Calculated properties

According to DFT-r2SCAN, the InRhHfMg(100) surface (space group P4mm, no. 99) (terminated by a half-occupied layer of RhIn over MgHf) has an outer atoms move out from slab middle (Rh) of -0.28 Å and an outer atoms move out from slab middle (In) of 0.00 Å. According to DFT-r2SCAN, the ZrCaSiO5(110) surface (space group C2/c, no. 15) (terminated by O over CaSiO, O and O) has an outer atoms move out from slab middle (O) of -0.17 Å. At the r2SCAN+U level, the Rb2Ni(H2P2O7)2·2H2O(010) surface (space group P-1, no. 2) (terminated by a half-occupied layer of O over H and O) shows an outer atoms move out from slab middle (O) of -0.39 Å. At the DFT-r2SCAN level, the (100) surface of Al2MoO6 (space group P42/mnm) (ending in 3 O over Al2Mo) shows an outer atoms move out from slab middle (O) of 0.09 Å. According to r2SCAN+rVV10, the (010) surface of Sr2GeSe2S2 (space group Ama2) (ending in S over 2 Se, Ge, Sr, S and 2 Sr) has an outer atoms move out from slab middle (S) of 0.06 Å. According to r2SCAN+rVV10, the (0001) surface of BaB2S4 (space group R-3c) (ending in Ba over 3 S) has an outer atoms move out from slab middle (Ba) of -1.80 Å. According to DFT-r2SCAN, the NiLaSb2(100) surface (space group P4/nmm, no. 129) (terminated by NiLaSb2 over NiLaSb2) has an outer atoms move out from slab middle (La) of -0.12 Å and an outer atoms move out from slab middle (Ni) of -0.37 Å. At the DFT-r2SCAN level, the wurtzite-stannite copper cadmium germanium sulfide(110) surface (space group Pmn21, no. 31) (terminated by CdS over CuS) shows an outer atoms move out from slab middle (Cd) of -0.56 Å and an outer atoms move out from slab middle (S) of 0.06 Å. At the DFT-r2SCAN level, the barium dicarbide(10-1) surface (space group C2/c, no. 15) (terminated by C over Ba) shows an outer atoms move out from slab middle (C) of -0.19 Å. According to DFT-r2SCAN, the Ti9O2N4(11-23) surface (space group P-3c1, no. 165) (terminated by a half-occupied layer of O2N4 over 9 Ti) has an outer atoms move out from slab middle (N) of -0.32 Å and an outer atoms move out from slab middle (O) of -0.18 Å. According to DFT-r2SCAN, the CoTaGe(001) surface (space group Pnma, no. 62) (terminated by Co over Ge) has an outer atoms move out from slab middle (Co) of -0.23 Å. According to DFT-r2SCAN, the L21 InCu2La(100) surface (terminated by a half-occupied layer of Cu over LaIn) has an outer atoms move out from slab middle (Cu) of 0.20 Å.